First-principles data

| compound | symmetry | case | method | remark | result |
|---|---|---|---|---|---|
| Bi1 In1 Mg14 | P-6m2, No. 187 | Ca_Mg (next to 1 Bi, 1 In and 10 Mg), substituted fraction x = 1/42 | optB88-vdW | - | density of states within about 0.4 eV of the Fermi energy 0.431 states/eV per atom |
| C5 Ge2 Si5 Sn2 | R3m, No. 160 | Va_Ge× (site 1 of 2), 42-site supercell | DFT (PBEsol) | - | density of states within about 0.4 eV of the Fermi energy 0.145 states/eV per atom |
| Cu2 Ni1 Si1 | I-4m2, No. 119 | Cu_Ni×, 32-site supercell | DFT (PBEsol) | - | density of states within about 0.4 eV of the Fermi energy 0.399 states/eV per atom |
| Mo1 V4 Zr1 | F-43m, No. 216 | - | DFT (PBEsol) | - | density of states within about 0.4 eV of the Fermi energy 1.274 states/eV per atom |
| Si1 Ta1 Ti1 | P31m, No. 157 | Ge_Si (6-fold site), substituted fraction x = 1/9 | BEEF-vdW | doubtful: the average over energy may be far from the value at the Fermi level itself, and can even change the other way | density of states within about 0.4 eV of the Fermi energy 0.797 states/eV per atom |
| Ru12 W1 | Im-3, No. 204 | - | DFT (PBEsol) | - | density of states within about 0.4 eV of the Fermi energy 1.115 states/eV per atom |
| Cr3 Ta4 | P6/mmm, No. 191 | Va_Cr×, 28-site supercell | MS0 | - | density of states within about 0.4 eV of the Fermi energy 0.961 states/eV per atom |
| Au2 Cu1 Ti1 | P4/mmm, No. 123 | Pt_Au, substituted fraction x = 1/16 | BEEF-vdW | doubtful: the cells may differ in a second way, such as a distortion that only some of them made, so their differences needn't come from the stated change | density of states within about 0.4 eV of the Fermi energy 0.620 states/eV per atom; spin polarization around the Fermi energy 20.03 %; total magnetization of the cell 7.114 Bohr magnetons; maximum spin magnetic moment on a single atom 0.688 Bohr magnetons |